Relaxed structures from a DFT study of C on As's site in Al4Sb3As (P-43m)

They can include metastable forms and reference structures, such as a clean host or a free molecule. Learned potentials proposed many of the starting structures, and made any amorphous part.

A periodic cell (Al24As5CSb18, charge +1, net moment 2 μB), relaxed in DD-RSH-CAM with forces of up to 0.11 eV/Å left:
48
Lattice="-6.0351 -6.0351 6.0351 -6.0351 6.0351 6.0351 -6.0351 0 -12.0703" pbc="T T T"
Al -7.196 -1.137 -10.9
Sb -8.967 -0.042 -9.115
Al -7.505 1.496 -7.484
Sb -9.152 3.105 -6.095
Sb -9.128 -3.123 -6.015
As -6.06 0.01 -6.026
Al -10.903 -4.848 -4.875
Al -7.514 -1.474 -4.605
Al -10.634 1.468 -4.604
Al -4.567 1.419 -4.539
Sb -12.041 -3.116 -3.119
Sb -12.108 3.112 -3.124
Sb -9.058 0.007 -3.029
Sb -6.048 3.017 -3.023
Sb -2.934 0.037 -2.906
Al -10.623 -1.498 -1.503
Al -13.52 1.49 -1.519
Al -10.644 4.627 -1.475
Al -4.588 -1.425 -1.411
Al -7.484 1.441 -1.426
As -12.061 0.002 -0.076
Sb -9.052 -3.065 -0.005
Sb -9.054 3.053 -0.005
As -6.039 0.002 0.066
Al -13.512 -1.426 1.401
Al -10.619 1.441 1.418
Al -7.475 -1.498 1.494
Al -4.581 1.492 1.509
Al -7.456 4.624 1.466
Sb -15.17 0.037 2.896
Sb -9.046 0.006 3.019
Sb -12.057 3.017 3.014
Sb -6.059 -3.119 3.108
Sb -5.995 3.11 3.114
Al -13.534 1.418 4.53
Al -10.585 -1.476 4.595
Al -4.566 -1.451 4.565
Al -7.467 1.466 4.594
Al -7.198 -4.847 4.866
C -6.033 -6.019 6.029
Sb -8.977 -3.122 6.003
As -12.042 0.007 6.014
As -6.033 -0.007 6.029
Sb -8.95 3.106 6.085
Al -7.498 -1.451 7.496
Al -10.597 1.492 7.472
Sb -9.136 -0.044 9.104
Al -10.902 -1.142 10.89

A periodic cell (Al24As5CSb18, net moment 1 μB), relaxed in DD-RSH-CAM with forces of up to 0.14 eV/Å left:
48
Lattice="-6.0351 -6.0351 6.0351 -6.0351 6.0351 6.0351 -6.0351 0 -12.0703" pbc="T T T"
Al -7.205 -1.148 -10.896
Sb -8.97 -0.041 -9.127
Al -10.585 -1.453 -7.516
Al -7.518 1.5 -7.495
Sb -9.155 3.093 -6.091
Sb -9.136 -3.103 -6.012
As -6.061 0.008 -6.029
Al -10.891 -4.842 -4.87
Al -7.521 -1.483 -4.602
Al -10.631 1.465 -4.598
Al -4.559 1.428 -4.542
Sb -12.041 -3.111 -3.116
Sb -12.112 3.103 -3.12
Sb -9.056 0.002 -3.027
Sb -6.045 3.018 -3.027
Sb -2.928 0.042 -2.93
Al -10.628 -1.494 -1.5
Al -13.547 1.505 -1.518
Al -10.634 4.615 -1.479
Al -4.557 -1.432 -1.429
Al -7.475 1.436 -1.428
As -12.084 0.002 -0.07
Sb -9.052 -3.042 -0.004
Sb -9.052 3.033 -0.004
As -6.017 0.002 0.06
Al -13.545 -1.433 1.418
Al -10.627 1.435 1.421
Al -7.472 -1.494 1.491
Al -4.554 1.507 1.507
Al -7.464 4.614 1.47
Sb -15.173 0.042 2.917
Sb -9.045 0.003 3.017
Sb -12.058 3.017 3.018
Sb -6.061 -3.113 3.107
Sb -5.991 3.102 3.108
Al -13.545 1.428 4.533
Al -10.579 -1.484 4.593
Al -7.467 1.464 4.59
Al -7.21 -4.843 4.861
C -6.033 -6.016 6.03
Sb -8.965 -3.103 6.001
As -12.042 0.008 6.016
As -6.033 -0.015 6.031
Sb -8.946 3.095 6.081
Al -7.516 -1.454 7.505
Al -10.585 1.499 7.483
Sb -9.133 -0.042 9.113
Al -10.894 -1.151 10.887

A periodic cell (Al24As5CSb18, charge +3, net moment 2 μB), relaxed in DD-RSH-CAM:
48
Lattice="-6.0351 -6.0351 6.0351 -6.0351 6.0351 6.0351 -6.0351 0 -12.0703" pbc="T T T"
Al -7.512 1.489 -7.47
Sb -9.165 3.103 -6.092
Sb -9.124 -3.15 -6.019
As -6.096 0.004 -6.011
Al -10.919 -4.851 -4.894
Al -7.538 -1.476 -4.592
Al -13.515 -1.443 -4.587
Al -4.591 1.409 -4.555
Al -10.639 1.453 -4.608
Sb -12.046 -3.142 -3.115
Sb -12.11 3.115 -3.144
Sb -9.071 0.008 -3.032
Sb -6.047 3.013 -3.02
Sb -2.935 0.029 -2.906
Al -10.611 -1.501 -1.505
Al -13.487 1.48 -1.496
Al -4.627 -1.403 -1.378
Al -7.506 1.453 -1.44
Al -10.682 4.656 -1.444
Al -16.932 -1.112 -1.169
As -12.022 0.007 -0.077
Sb -9.053 -3.092 -0.005
Sb -9.051 3.08 -0.004
As -6.077 0.012 0.066
Al -1.166 -1.109 1.165
Al -13.472 -1.404 1.374
Al -10.594 1.452 1.431
Al -7.417 4.657 1.444
Al -7.489 -1.498 1.495
Al -4.609 1.483 1.494
Sb -15.173 0.025 2.885
Sb -2.956 -0.043 2.949
Sb -9.029 0.012 3.025
Sb -12.053 3.012 3.007
Sb -6.059 -3.148 3.096
Sb -5.985 3.116 3.129
Al -10.564 -1.473 4.578
Al -4.581 -1.45 4.578
Al -13.516 1.406 4.55
Al -7.456 1.456 4.6
Al -7.186 -4.849 4.892
C -6.034 -6.017 6.032
Sb -8.984 -3.143 6.007
As -12.008 0.001 5.997
As -6.029 -0.011 6.027
Sb -8.938 3.107 6.079
Al -10.592 1.486 7.454
Sb -9.117 -0.039 9.102

A periodic cell (Al24As5CSb18, charge +2, net moment 1 μB), relaxed in DD-RSH-CAM with forces of up to 0.16 eV/Å left:
48
Lattice="-6.0351 -6.0351 6.0351 -6.0351 6.0351 6.0351 -6.0351 0 -12.0703" pbc="T T T"
Al -7.195 -1.121 -10.898
Sb -8.969 -0.046 -9.118
Al -10.601 -1.445 -7.5
Al -7.499 1.496 -7.476
Sb -9.168 3.092 -6.101
Sb -9.126 -3.13 -6.015
As -6.064 0.011 -6.022
Al -10.904 -4.842 -4.879
Al -7.512 -1.469 -4.601
Al -10.642 1.454 -4.609
Al -4.565 1.421 -4.537
Sb -12.043 -3.123 -3.122
Sb -12.114 3.102 -3.129
Sb -9.062 0.005 -3.032
Sb -6.052 3.01 -3.027
Sb -2.932 0.041 -2.905
Al -10.622 -1.492 -1.501
Al -13.514 1.487 -1.509
Al -10.652 4.645 -1.472
Al -4.588 -1.414 -1.405
Al -7.487 1.441 -1.429
As -12.057 -0.002 -0.074
Sb -9.051 -3.071 -0.005
Sb -9.055 3.048 -0.003
As -6.043 0 0.064
Al -13.514 -1.416 1.394
Al -10.616 1.439 1.424
Al -7.476 -1.492 1.492
Al -4.585 1.489 1.501
Al -7.447 4.642 1.465
Sb -15.172 0.04 2.895
Sb -9.041 0.004 3.023
Sb -12.052 3.011 3.018
Sb -6.057 -3.128 3.109
Sb -5.988 3.098 3.117
Al -13.537 1.42 4.527
Al -10.587 -1.47 4.591
Al -7.459 1.455 4.6
Al -7.196 -4.843 4.87
C -6.032 -6.013 6.029
Sb -8.979 -3.129 6.001
As -12.039 0.008 6.008
As -6.033 -0.018 6.029
Sb -8.935 3.096 6.09
Al -7.5 -1.443 7.489
Al -10.602 1.492 7.462
Sb -9.134 -0.045 9.106
Al -10.902 -1.127 10.889

A periodic cell (Al24As5CSb18, charge +1, atomic moments summing to 1 μB), relaxed in HSE06:
48
Lattice="-6.0351 -6.0351 6.0351 -6.0351 6.0351 6.0351 -6.0351 0 -12.0703" pbc="T T T"
Al -7.2 -1.14 -10.897
Sb -8.972 -0.031 -9.114
Al -7.502 1.494 -7.489
Sb -9.142 3.1 -6.084
Sb -9.12 -3.119 -6.026
As -6.055 0.011 -6.024
Al -10.9 -4.846 -4.872
Al -7.514 -1.473 -4.601
Al -13.534 -1.448 -4.569
Al -10.632 1.467 -4.601
Al -4.56 1.427 -4.539
Sb -12.047 -3.111 -3.118
Sb -12.102 3.106 -3.124
Sb -9.059 0.005 -3.034
Sb -6.045 3.013 -3.022
Sb -2.94 0.028 -2.908
Al -10.616 -1.5 -1.508
Al -13.513 1.486 -1.517
Al -10.64 4.622 -1.477
Al -4.596 -1.424 -1.416
Al -7.493 1.446 -1.435
As -12.05 0.001 -0.071
Sb -9.05 -3.059 -0.005
Sb -9.055 3.05 -0.005
As -6.049 0.003 0.06
Al -13.504 -1.425 1.407
Al -10.61 1.444 1.427
Al -7.482 -1.498 1.499
Al -4.588 1.489 1.509
Al -7.461 4.619 1.467
Sb -15.163 0.028 2.899
Sb -9.045 0.005 3.025
Sb -12.057 3.014 3.012
Sb -6.054 -3.115 3.106
Sb -6.001 3.105 3.112
Al -13.54 1.427 4.528
Al -10.586 -1.474 4.591
Al -4.567 -1.448 4.559
Al -7.468 1.465 4.59
Al -7.201 -4.846 4.863
C -6.033 -6.02 6.029
Sb -8.985 -3.119 6.014
As -12.048 0.007 6.011
As -6.033 -0.005 6.029
Sb -8.958 3.098 6.075
Al -10.601 1.489 7.477
Sb -9.13 -0.031 9.105
Al -10.898 -1.145 10.886

A periodic cell (Al24As5CSb18, atomic moments summing to 0.5 μB), relaxed in HSE06:
48
Lattice="-6.0351 -6.0351 6.0351 -6.0351 6.0351 6.0351 -6.0351 0 -12.0703" pbc="T T T"
Al -7.208 -1.145 -10.893
Sb -8.977 -0.03 -9.125
Al -10.581 -1.458 -7.517
Al -7.518 1.498 -7.494
Sb -9.15 3.09 -6.082
Sb -9.126 -3.099 -6.021
As -6.06 0.006 -6.022
Al -10.889 -4.836 -4.867
Al -7.524 -1.486 -4.594
Al -10.628 1.463 -4.597
Al -4.551 1.435 -4.54
Sb -12.051 -3.105 -3.109
Sb -12.102 3.098 -3.117
Sb -9.058 0.002 -3.027
Sb -6.045 3.014 -3.028
Sb -2.929 0.034 -2.933
Al -10.625 -1.495 -1.503
Al -13.544 1.503 -1.518
Al -10.633 4.614 -1.479
Al -4.559 -1.432 -1.434
Al -7.481 1.438 -1.437
As -12.079 0 -0.064
Sb -9.051 -3.036 -0.006
Sb -9.054 3.029 -0.006
As -6.022 0.001 0.055
Al -13.544 -1.435 1.423
Al -10.62 1.437 1.429
Al -7.476 -1.496 1.493
Al -4.556 1.506 1.507
Al -7.47 4.612 1.468
Sb -15.17 0.035 2.921
Sb -9.043 0.001 3.02
Sb -12.057 3.014 3.018
Sb -6.05 -3.108 3.099
Sb -6 3.099 3.101
Al -13.551 1.434 4.529
Al -10.578 -1.487 4.585
Al -7.468 1.463 4.587
Al -7.213 -4.837 4.858
C -6.033 -6.014 6.03
Sb -8.974 -3.096 6.011
As -12.044 0.005 6.01
As -6.033 -0.016 6.031
Sb -8.951 3.091 6.072
Al -7.521 -1.457 7.509
Al -10.585 1.494 7.483
Sb -9.126 -0.03 9.113
Al -10.892 -1.151 10.883

A periodic cell (Al24As5CSb18, charge -1), relaxed in HSE06:
48
Lattice="-6.0351 -6.0351 6.0351 -6.0351 6.0351 6.0351 -6.0351 0 -12.0703" pbc="T T T"
Sb -8.97 -0.025 -9.12
Al -7.529 1.501 -7.5
Sb -9.136 3.102 -6.075
Sb -9.133 -3.094 -6.023
As -6.058 0.008 -6.026
Al -10.887 -4.844 -4.861
Al -7.529 -1.491 -4.6
Al -10.62 1.481 -4.591
Al -4.555 1.433 -4.542
Sb -12.051 -3.099 -3.109
Sb -12.1 3.108 -3.109
Sb -9.055 0.005 -3.024
Sb -6.04 3.02 -3.02
Sb -2.935 0.026 -2.937
Al -10.627 -1.499 -1.506
Al -13.549 1.505 -1.525
Al -10.628 4.595 -1.48
Al -4.555 -1.449 -1.441
Al -7.478 1.438 -1.43
As -12.083 0.001 -0.063
Sb -9.051 -3.032 -0.006
Sb -9.052 3.036 -0.006
As -6.018 0.001 0.054
Al -1.178 -1.169 1.177
Al -13.546 -1.449 1.432
Al -10.624 1.439 1.421
Al -7.475 -1.5 1.496
Al -4.553 1.506 1.516
Al -7.473 4.594 1.469
Sb -15.165 0.029 2.927
Sb -9.048 0.004 3.012
Sb -12.063 3.021 3.009
Sb -6.049 -3.1 3.098
Sb -6.004 3.109 3.099
Al -4.546 -1.46 4.545
Al -13.545 1.433 4.533
Al -10.573 -1.491 4.589
Al -7.481 1.479 4.58
Al -7.214 -4.845 4.852
C -6.034 -6.024 6.031
Sb -8.97 -3.093 6.014
As -12.043 0.009 6.016
As -6.033 -0.002 6.03
Sb -8.962 3.105 6.064
Al -7.52 -1.459 7.516
Al -10.57 1.503 7.489
Sb -9.132 -0.024 9.11
Al -10.887 -1.17 10.884

A periodic cell (Al24As5CSb18, charge +3, atomic moments summing to 1 μB), relaxed in HSE06:
48
Lattice="-6.0351 -6.0351 6.0351 -6.0351 6.0351 6.0351 -6.0351 0 -12.0703" pbc="T T T"
Al -7.516 1.493 -7.473
Sb -9.164 3.102 -6.088
Sb -9.121 -3.149 -6.022
As -6.096 0.006 -6.012
Al -10.916 -4.847 -4.89
Al -7.541 -1.476 -4.589
Al -13.514 -1.445 -4.586
Al -4.59 1.413 -4.553
Al -10.636 1.455 -4.604
Sb -12.049 -3.141 -3.112
Sb -12.107 3.112 -3.141
Sb -9.071 0.006 -3.03
Sb -6.046 3.013 -3.019
Sb -2.936 0.024 -2.907
Al -10.608 -1.504 -1.507
Al -13.488 1.481 -1.496
Al -4.629 -1.407 -1.38
Al -7.511 1.457 -1.444
Al -10.681 4.652 -1.443
Al -16.928 -1.115 -1.172
As -12.02 0.007 -0.075
Sb -9.053 -3.093 -0.006
Sb -9.051 3.08 -0.003
As -6.079 0.012 0.064
Al -1.17 -1.112 1.169
Al -13.472 -1.408 1.377
Al -10.59 1.455 1.436
Al -7.418 4.652 1.444
Al -7.493 -1.501 1.496
Al -4.607 1.485 1.494
Sb -15.172 0.021 2.887
Sb -9.028 0.01 3.024
Sb -2.958 -0.039 2.951
Sb -12.056 3.013 3.005
Sb -6.056 -3.147 3.093
Sb -5.987 3.115 3.127
Al -13.518 1.41 4.549
Al -10.562 -1.475 4.574
Al -4.579 -1.452 4.575
Al -7.459 1.458 4.597
Al -7.188 -4.845 4.888
C -6.034 -6.018 6.033
Sb -8.986 -3.141 6.008
As -12.008 0.001 5.997
As -6.028 -0.008 6.026
Sb -8.94 3.106 6.076
Al -10.59 1.489 7.457
Sb -9.114 -0.037 9.1

A periodic cell (Al24As5CSb18, charge +2, atomic moments summing to 0.5 μB), relaxed in HSE06:
48
Lattice="-6.0351 -6.0351 6.0351 -6.0351 6.0351 6.0351 -6.0351 0 -12.0703" pbc="T T T"
Al -7.198 -1.123 -10.895
Sb -8.972 -0.035 -9.117
Al -7.499 1.495 -7.481
Sb -9.159 3.087 -6.093
Sb -9.117 -3.128 -6.025
As -6.06 0.012 -6.019
Al -10.902 -4.842 -4.876
Al -7.513 -1.466 -4.595
Al -10.639 1.454 -4.606
Al -4.56 1.431 -4.536
Sb -12.05 -3.12 -3.12
Sb -12.104 3.095 -3.125
Sb -9.066 0.003 -3.035
Sb -6.05 3.009 -3.026
Sb -2.939 0.034 -2.906
Al -10.616 -1.497 -1.505
Al -13.507 1.481 -1.509
Al -10.648 4.644 -1.473
Al -4.595 -1.415 -1.409
Al -7.496 1.446 -1.44
As -12.047 -0.003 -0.068
Sb -9.05 -3.065 -0.005
Sb -9.055 3.045 -0.005
As -6.053 -0.001 0.059
Al -13.508 -1.417 1.4
Al -10.607 1.444 1.433
Al -7.483 -1.494 1.496
Al -4.594 1.485 1.502
Al -7.451 4.642 1.464
Sb -15.164 0.034 2.897
Sb -9.039 0.002 3.027
Sb -12.053 3.01 3.016
Sb -6.051 -3.125 3.107
Sb -5.997 3.095 3.114
Al -13.542 1.43 4.525
Al -10.587 -1.469 4.586
Al -4.566 -1.443 4.564
Al -7.46 1.453 4.595
Al -7.198 -4.842 4.868
C -6.032 -6.015 6.03
Sb -8.989 -3.128 6.012
As -12.042 0.01 6.006
As -6.032 -0.017 6.029
Sb -8.94 3.088 6.082
Al -7.5 -1.442 7.494
Al -10.604 1.491 7.467
Sb -9.129 -0.035 9.106
Al -10.899 -1.129 10.886

A periodic cell (Al24As5CSb18, charge +1), relaxed in HSE06:
48
Lattice="-6.0351 -6.0351 6.0351 -6.0351 6.0351 6.0351 -6.0351 0 -12.0703" pbc="T T T"
Al -7.201 -1.122 -10.893
Al -10.579 -1.454 -7.512
Al -7.51 1.495 -7.486
Sb -9.167 3.077 -6.09
Sb -9.123 -3.107 -6.02
As -6.062 0.004 -6.019
Al -10.892 -4.832 -4.873
Al -7.522 -1.481 -4.589
Al -10.638 1.447 -4.602
Al -4.546 1.436 -4.536
Sb -12.053 -3.114 -3.111
Sb -12.106 3.09 -3.124
Sb -9.062 0 -3.03
Sb -6.048 3.009 -3.034
Sb -2.926 0.038 -2.93
Al -10.623 -1.491 -1.501
Al -13.54 1.504 -1.512
Al -10.637 4.631 -1.477
Al -4.562 -1.417 -1.427
Al -7.486 1.44 -1.443
As -12.075 0.001 -0.067
Sb -9.051 -3.041 -0.006
Sb -9.054 3.023 -0.005
As -6.026 0.001 0.057
Al -13.541 -1.422 1.414
Al -10.617 1.436 1.436
Al -7.478 -1.492 1.491
Al -4.562 1.505 1.501
Al -7.463 4.629 1.468
Sb -15.174 0.038 2.916
Sb -2.944 -0.032 2.941
Sb -9.038 -0.001 3.025
Sb -12.053 3.009 3.025
Sb -6.049 -3.118 3.102
Sb -5.995 3.091 3.108
Al -13.557 1.436 4.525
Al -10.579 -1.482 4.581
Al -7.458 1.449 4.592
Al -7.21 -4.833 4.866
C -6.033 -6.007 6.03
Sb -8.976 -3.105 6.011
As -12.042 0.004 6.006
As -6.033 -0.03 6.03
Sb -8.935 3.081 6.079
Al -7.523 -1.452 7.502
Al -10.593 1.492 7.474
Sb -9.124 -0.034 9.117
Al -10.897 -1.13 10.887

A periodic cell (Al24As5CSb18, charge +1, atomic moments summing to 1.3 μB), relaxed in DD-RSH-CAM:
48
Lattice="-6.0351 -6.0351 6.0351 -6.0351 6.0351 6.0351 -6.0351 0 -12.0703" pbc="T T T"
Al -7.211 -1.153 -10.887
Sb -8.976 -0.023 -9.11
Al -7.51 1.502 -7.495
Sb -9.136 3.097 -6.073
Sb -9.114 -3.115 -6.032
As -6.055 0.01 -6.021
Al -10.89 -4.836 -4.864
Al -13.54 -1.457 -4.562
Al -7.522 -1.481 -4.588
Al -10.622 1.473 -4.592
Al -4.551 1.438 -4.531
Sb -12.055 -3.109 -3.114
Sb -12.091 3.104 -3.119
Sb -9.06 0.004 -3.033
Sb -6.044 3.012 -3.021
Sb -2.943 0.02 -2.911
Al -10.607 -1.508 -1.517
Al -13.518 1.495 -1.523
Al -10.632 4.615 -1.482
Al -4.592 -1.432 -1.426
Al -7.505 1.456 -1.447
As -12.046 0.001 -0.067
Sb -9.051 -3.058 -0.005
Sb -9.054 3.051 -0.005
As -6.054 0.004 0.057
Al -13.509 -1.434 1.417
Al -10.599 1.455 1.438
Al -7.492 -1.507 1.507
Al -4.583 1.497 1.516
Al -7.468 4.612 1.472
Sb -15.159 0.021 2.902
Sb -9.045 0.003 3.023
Sb -12.058 3.013 3.012
Sb -6.047 -3.112 3.102
Sb -6.011 3.103 3.109
Al -13.55 1.438 4.521
Al -10.577 -1.483 4.579
Al -4.56 -1.456 4.551
Al -7.477 1.47 4.58
Al -7.21 -4.836 4.855
C -6.033 -6.022 6.03
Sb -8.992 -3.115 6.021
As -12.047 0.007 6.008
As -6.032 -0.004 6.029
Sb -8.963 3.094 6.061
Al -10.592 1.498 7.483
Sb -9.124 -0.023 9.101
Al -10.888 -1.157 10.877

A periodic cell (Al24As5CSb18, atomic moments summing to 0.7 μB), relaxed in DD-RSH-CAM:
48
Lattice="-6.0351 -6.0351 6.0351 -6.0351 6.0351 6.0351 -6.0351 0 -12.0703" pbc="T T T"
Al -7.218 -1.158 -10.885
Sb -8.978 -0.022 -9.122
Al -10.572 -1.464 -7.526
Al -7.528 1.507 -7.5
Sb -9.143 3.088 -6.068
Sb -9.123 -3.096 -6.029
As -6.059 0.006 -6.02
Al -10.88 -4.826 -4.856
Al -7.532 -1.494 -4.584
Al -10.619 1.47 -4.589
Al -4.541 1.444 -4.529
Sb -12.061 -3.1 -3.104
Sb -12.092 3.096 -3.113
Sb -9.059 -0.001 -3.028
Sb -6.042 3.012 -3.025
Sb -2.933 0.024 -2.935
Al -10.615 -1.503 -1.51
Al -13.549 1.512 -1.524
Al -10.623 4.606 -1.484
Al -4.555 -1.44 -1.446
Al -7.494 1.449 -1.448
As -12.075 0.001 -0.06
Sb -9.051 -3.038 -0.006
Sb -9.053 3.03 -0.006
As -6.026 0.002 0.051
Al -13.547 -1.443 1.436
Al -10.608 1.449 1.44
Al -7.486 -1.503 1.5
Al -4.551 1.514 1.515
Al -7.479 4.604 1.474
Sb -15.168 0.024 2.923
Sb -9.043 0 3.019
Sb -12.06 3.012 3.017
Sb -6.041 -3.102 3.094
Sb -6.01 3.096 3.099
Al -13.562 1.442 4.519
Al -10.569 -1.495 4.575
Al -7.478 1.469 4.578
Al -7.222 -4.827 4.847
C -6.032 -6.015 6.03
Sb -8.978 -3.095 6.019
As -12.044 0.005 6.009
As -6.033 -0.014 6.03
Sb -8.957 3.088 6.058
Al -7.529 -1.464 7.516
Al -10.575 1.505 7.489
Sb -9.123 -0.022 9.109
Al -10.88 -1.163 10.874

A periodic cell (Al24As5CSb18, charge -1), relaxed in DD-RSH-CAM:
48
Lattice="-6.0351 -6.0351 6.0351 -6.0351 6.0351 6.0351 -6.0351 0 -12.0703" pbc="T T T"
Sb -8.975 -0.013 -9.117
Al -7.538 1.51 -7.505
Sb -9.13 3.1 -6.06
Sb -9.127 -3.092 -6.031
As -6.058 0.008 -6.023
Al -10.878 -4.834 -4.851
Al -7.537 -1.5 -4.59
Al -10.612 1.485 -4.582
Al -4.545 1.44 -4.533
Sb -12.061 -3.094 -3.103
Sb -12.088 3.107 -3.106
Sb -9.054 0.002 -3.024
Sb -6.036 3.018 -3.019
Sb -2.938 0.017 -2.938
Al -10.617 -1.508 -1.513
Al -4.553 -1.456 -1.452
Al -13.551 1.513 -1.532
Al -10.619 4.589 -1.486
Al -7.489 1.449 -1.442
As -12.077 0.003 -0.06
Sb -9.051 -3.035 -0.006
Sb -9.052 3.037 -0.006
As -6.024 0.003 0.05
Al -1.189 -1.181 1.186
Al -13.549 -1.456 1.443
Al -10.612 1.449 1.432
Al -7.485 -1.509 1.503
Al -4.55 1.514 1.523
Al -7.483 4.588 1.474
Sb -15.163 0.02 2.928
Sb -9.047 0.002 3.013
Sb -12.066 3.018 3.009
Sb -6.04 -3.095 3.094
Sb -6.015 3.107 3.095
Al -4.536 -1.468 4.537
Al -13.555 1.441 4.523
Al -10.565 -1.499 4.58
Al -7.489 1.484 4.572
Al -7.223 -4.834 4.842
C -6.033 -6.025 6.031
Sb -8.976 -3.09 6.021
As -12.044 0.009 6.013
As -6.033 -0.002 6.03
Sb -8.968 3.102 6.049
Al -7.53 -1.468 7.523
Al -10.562 1.511 7.494
Sb -9.127 -0.013 9.106
Al -10.876 -1.181 10.874

A periodic cell (Al24As5CSb18, charge +3, atomic moments summing to 1.3 μB), relaxed in DD-RSH-CAM:
48
Lattice="-6.0351 -6.0351 6.0351 -6.0351 6.0351 6.0351 -6.0351 0 -12.0703" pbc="T T T"
Al -7.522 1.503 -7.48
Sb -9.16 3.098 -6.08
Sb -9.117 -3.144 -6.023
As -6.095 0.004 -6.011
Al -10.907 -4.836 -4.881
Al -13.521 -1.453 -4.577
Al -7.547 -1.485 -4.575
Al -10.626 1.462 -4.594
Al -4.579 1.426 -4.547
Sb -12.053 -3.136 -3.107
Sb -12.099 3.107 -3.135
Sb -9.071 0.004 -3.031
Sb -6.045 3.012 -3.02
Sb -2.939 0.019 -2.912
Al -10.598 -1.509 -1.515
Al -13.497 1.491 -1.5
Al -7.521 1.468 -1.458
Al -4.621 -1.416 -1.389
Al -10.672 4.642 -1.449
Al -16.92 -1.128 -1.182
As -12.02 0.007 -0.071
Sb -9.053 -3.089 -0.006
Sb -9.051 3.078 -0.005
As -6.079 0.012 0.06
Al -1.179 -1.126 1.179
Al -13.478 -1.417 1.388
Al -10.579 1.467 1.449
Al -7.428 4.643 1.449
Al -7.503 -1.506 1.505
Al -4.598 1.494 1.501
Sb -15.168 0.014 2.891
Sb -9.03 0.008 3.024
Sb -2.96 -0.036 2.955
Sb -12.055 3.012 3.007
Sb -6.052 -3.142 3.089
Sb -5.996 3.109 3.12
Al -13.527 1.422 4.543
Al -10.555 -1.483 4.561
Al -4.572 -1.461 4.569
Al -7.469 1.464 4.586
Al -7.196 -4.833 4.88
C -6.035 -6.019 6.033
Sb -8.991 -3.136 6.011
As -12.009 -0.001 5.996
As -6.029 -0.007 6.026
Sb -8.943 3.1 6.066
Al -10.585 1.5 7.464
Sb -9.112 -0.031 9.094

A periodic cell (Al24As5CSb18, charge +2, atomic moments summing to 0.6 μB), relaxed in DD-RSH-CAM:
48
Lattice="-6.0351 -6.0351 6.0351 -6.0351 6.0351 6.0351 -6.0351 0 -12.0703" pbc="T T T"
Al -7.209 -1.136 -10.887
Sb -8.976 -0.03 -9.114
Al -7.509 1.504 -7.488
Sb -9.152 3.086 -6.081
Sb -9.113 -3.123 -6.03
As -6.061 0.011 -6.019
Al -10.893 -4.832 -4.867
Al -7.521 -1.475 -4.584
Al -10.629 1.462 -4.598
Al -4.551 1.442 -4.528
Sb -12.056 -3.118 -3.115
Sb -12.096 3.092 -3.121
Sb -9.067 0.002 -3.035
Sb -6.049 3.007 -3.024
Sb -2.943 0.025 -2.91
Al -10.607 -1.503 -1.514
Al -13.514 1.491 -1.514
Al -7.509 1.456 -1.452
Al -10.639 4.636 -1.478
Al -4.591 -1.424 -1.42
As -12.044 -0.002 -0.064
Sb -9.051 -3.064 -0.006
Sb -9.055 3.046 -0.005
As -6.056 -0.001 0.056
Al -13.512 -1.425 1.411
Al -10.595 1.455 1.445
Al -7.493 -1.502 1.504
Al -4.587 1.494 1.507
Al -7.46 4.632 1.469
Sb -15.16 0.026 2.9
Sb -9.039 0 3.026
Sb -12.054 3.008 3.015
Sb -6.045 -3.122 3.103
Sb -6.005 3.091 3.11
Al -13.552 1.441 4.518
Al -10.578 -1.477 4.575
Al -4.56 -1.451 4.557
Al -7.47 1.46 4.586
Al -7.207 -4.832 4.859
C -6.032 -6.016 6.03
Sb -8.993 -3.123 6.018
As -12.041 0.009 6.005
As -6.032 -0.014 6.028
Sb -8.946 3.085 6.069
Al -7.505 -1.45 7.502
Al -10.594 1.501 7.476
Sb -9.125 -0.031 9.103
Al -10.888 -1.141 10.877

A periodic cell (Al24As5CSb18, charge +1), relaxed in DD-RSH-CAM:
48
Lattice="-6.0351 -6.0351 6.0351 -6.0351 6.0351 6.0351 -6.0351 0 -12.0703" pbc="T T T"
Al -7.212 -1.136 -10.886
Al -10.571 -1.459 -7.52
Al -7.52 1.506 -7.494
Sb -9.157 3.078 -6.077
Sb -9.122 -3.103 -6.027
As -6.061 0.004 -6.019
Al -10.883 -4.823 -4.863
Al -7.531 -1.489 -4.58
Al -10.627 1.457 -4.595
Al -4.536 1.446 -4.525
Sb -12.061 -3.11 -3.106
Sb -12.097 3.087 -3.119
Sb -9.063 -0.003 -3.032
Sb -6.046 3.007 -3.031
Sb -2.93 0.028 -2.933
Al -10.614 -1.498 -1.509
Al -13.546 1.513 -1.518
Al -7.499 1.451 -1.454
Al -10.627 4.623 -1.482
Al -4.559 -1.427 -1.44
As -12.072 0.001 -0.062
Sb -9.051 -3.043 -0.006
Sb -9.054 3.025 -0.006
As -6.028 0.001 0.053
Al -13.545 -1.43 1.429
Al -10.603 1.448 1.447
Al -7.488 -1.499 1.499
Al -4.556 1.515 1.507
Al -7.473 4.62 1.474
Sb -15.171 0.028 2.92
Sb -2.945 -0.026 2.942
Sb -9.039 -0.003 3.025
Sb -12.056 3.007 3.022
Sb -6.041 -3.112 3.097
Sb -6.005 3.087 3.104
Al -13.567 1.445 4.515
Al -10.571 -1.49 4.572
Al -7.469 1.457 4.585
Al -7.218 -4.824 4.855
C -6.033 -6.009 6.03
Sb -8.977 -3.102 6.018
As -12.042 0.003 6.006
As -6.032 -0.027 6.03
Sb -8.944 3.079 6.066
Al -7.529 -1.458 7.51
Al -10.583 1.503 7.482
Sb -9.121 -0.029 9.114
Al -10.887 -1.143 10.878
